{"formula": "H at the asymmetric 52.2° grain boundary (3 -4 0)/(2 -11 10) (Σ75) in bcc Mo", "case": "lowest arrangement found, 2.69 solute atoms per nm²", "xc": "r²SCAN", "remark": "not checked against measurements", "segregation energy from its most stable site in bulk Mo (negative if bound) (mean per solute atom) [eV]": -0.88}